Computed values

Crystal & System & Theory & Remark & Wall energy (negative if stripes are preferred) [meV/Å] & Wall width (from the steepest gradient between rows) [Å] & Peak polar displacement between the walls as a share of the uniform layer's \\
\hline
uncharged 180° domain wall in an SnS-type monolayer of Ge2SSe (Ge and S above, Ge and Se below) & domain period of 10 cells (two walls), walls started on rows of upper-side metal atoms & DFT-PBEsol & not checked against measurements; the wall may be at a saddle, and functionals differ widely & 49.02 & 8.8 & 0.97 \\